1. amorphous SiO2 surface with an OH density of 4.1 nm⁻², reaction O-H* + MoOCl4 → O-MoOCl3* + HCl at a full inhibitor layer of ethanol (bound by EtOH + OH* → C2H5O* + H2O; 3.4 per nm²), 1.45 nm² slab cell, gas phase at 10 Pa: transition-state theory on r²SCAN+rVV10 (remark: not checked against measurements; one patch of a glass that a learned potential made; the slab has a lower form; with estimated vibrations) base-10 logarithm of the Arrhenius A factor for reaction from the adsorbed precursor state in s⁻¹ at 400 °C 11.7, log10 of the surface reaction rate constant relative to the adsorbed state, k in s⁻¹, T = 400 °C -1.1
2. clean (111) surface of copper, reaction [C5H7O2]* + Hf(OtBu)4 → OtBu* + [C5H7O2]Hf(OtBu)3* (Hf(OtBu)4 = tetrakis(tert-butoxo)hafnium) at a full inhibitor layer of acetylacetone (enol) (bound by Hacac → C5H7O2* + ½ H2; 2.7 per nm²), 1.48 nm² slab cell, gas phase at 10 Pa: transition-state theory on r²SCAN+rVV10 (remark: not checked against measurements; from a constrained structure, not a true saddle; with estimated vibrations) base-10 logarithm of the Arrhenius A factor for reaction from the adsorbed precursor state in s⁻¹ at 250 °C 12.7, log10 of the surface reaction rate constant relative to the adsorbed state, k in s⁻¹, T = 250 °C -0.6
3. bare W(110), reaction Hf(NMe2)4 → Hf(NMe2)3* + NMe2* (Hf(NMe2)4 = tetrakis(dimethylamido)hafnium) at a full inhibitor layer of pyrrole (bound by pyrrole → C4H4N* + ½ H2; 4.7 per nm²), 1.48 nm² cell, gas at 10 Pa: transition-state theory on r²SCAN+rVV10 (remark: not checked against measurements; from a constrained structure, not a true saddle; with estimated vibrations) base-10 logarithm of the Arrhenius A factor for reaction from the adsorbed precursor state in s⁻¹ at 250 °C 8.2, log10 of the surface reaction rate constant relative to the adsorbed state, k in s⁻¹, T = 250 °C -39.7
4. bare Ru(0001), reaction Hf(NEtMe)4 → Hf(NEtMe)3* + NEtMe* (Hf(NEtMe)4 = tetrakis(ethylmethylamido)hafnium) at a full inhibitor layer of acetic acid (bound by AcOH → C2H3O2* + ½ H2; 7.6 per nm²), less one molecule per cell,, 1.57 nm² cell, gas at 10 Pa: transition-state theory on r²SCAN+rVV10 (remark: not checked against measurements; from a constrained structure, not a true saddle; with estimated vibrations) base-10 logarithm of the Arrhenius A factor for reaction from the adsorbed precursor state in s⁻¹ at 250 °C 9.7, log10 of the surface reaction rate constant relative to the adsorbed state, k in s⁻¹, T = 250 °C -23.3
5. bare Mo(110), reaction Mo(NMe2)4 → Mo(NMe2)3* + NMe2* (Mo(NMe2)4 = tetrakis(dimethylamido)molybdenum) at a full inhibitor layer of (dimethylamino)trimethylsilane (bound by SiMe3(NMe2) → SiC5H14N* + ½ H2; 2.0 per nm²), 1.54 nm² cell, gas at 10 Pa: transition-state theory on r²SCAN+rVV10 (remark: not checked against measurements; a structure isn't fully relaxed; from a constrained structure, not a true saddle; the inhibitors move aside, over an unknown barrier; the top may be a constrained point on the way into the layer; with estimated vibrations) base-10 logarithm of the Arrhenius A factor for reaction from the adsorbed precursor state in s⁻¹ at 250 °C 9.8, log10 of the surface reaction rate constant relative to the adsorbed state, k in s⁻¹, T = 250 °C -18.5
6. a-Si3N4 with 4.3 NH2/nm² and 4.3 NH/nm², reaction N-H* + RuCpEt(CO)2 → N-RuEt(CO)2* + CpH (RuCpEt(CO)2 = dicarbonyl(cyclopentadienyl)(ethyl)ruthenium) at a full inhibitor layer of acetylacetone (enol) (bound by Hacac + NH2* → C5H7O2* + NH3; 3.4 per nm²), 1.16 nm² slab cell, gas phase at 10 Pa: transition-state theory on r²SCAN+rVV10 (remark: not checked against measurements; from a constrained structure, not a true saddle; its edge-sharing tetrahedra may be unusually reactive; one patch of a glass that a learned potential made; the slab has a lower form; with estimated vibrations) base-10 logarithm of the Arrhenius A factor for reaction from the adsorbed precursor state in s⁻¹ at 250 °C 12.3, log10 of the surface reaction rate constant relative to the adsorbed state, k in s⁻¹, T = 250 °C -40.5
7. amorphous Al2O3 surface with an OH density of 7.2 nm⁻², reaction BuNH2 → C4H10N* + H* (by N-H scission; BuNH2 = butylamine), 1.11 nm² slab cell, gas phase at 10 Pa: transition-state theory on r²SCAN+rVV10 (remark: this method missed its lab check on sticking probabilities; one patch of a glass that a learned potential made; the slab has a lower form; with estimated vibrations) base-10 logarithm of the Arrhenius A factor for reaction from the adsorbed precursor state in s⁻¹ at 250 °C 12.9, log10 of the surface reaction rate constant relative to the adsorbed state, k in s⁻¹, T = 250 °C 0.1
8. amorphous HfO2 surface with an OH density of 6.7 nm⁻², reaction Hf(NMe2)4 → HfC8H24N4(H)* (in which the surface's O-H bond parts, with what it took from the surface in brackets; Hf(NMe2)4 = tetrakis(dimethylamido)hafnium) at a full inhibitor layer of pivalic acid (bound by tBuCOOH + OH* → C5H9O2* + H2O; 3.3 per nm²), less one molecule per cell,, 1.19 nm² slab cell, gas phase at 10 Pa: transition-state theory on r²SCAN+rVV10 (remark: not checked against measurements; an unconfirmed saddle; one patch of a glass that a learned potential made; with estimated vibrations) base-10 logarithm of the Arrhenius A factor for reaction from the adsorbed precursor state in s⁻¹ at 250 °C 9.9, log10 of the surface reaction rate constant relative to the adsorbed state, k in s⁻¹, T = 250 °C 2.9